Calculated properties

PBEsol on HSE06 geometries gives the (Sn$_\text{Si}$ + H$_\text{i}$) complex in alpha-quartz SiO$_2$ in P3$_2$21 (charge 0, spin 1/2, about C1 symmetry, nucleus: O with 1 Si at 1.61 Å and 1 Sn at 1.95 Å, 1.95 Å from the atom with the most spin) a ¹⁷O A$_{iso}$ of -57.2 MHz, a ¹⁷O anisotropic HFCC A$_{aniso}$ (A∥ = A$_{iso}$ + 2A_aniso) of -20.8 MHz, a ¹⁷O NQCC of -4.39 MHz and a net spin within the atom's Voronoi cell of 0.127 electrons.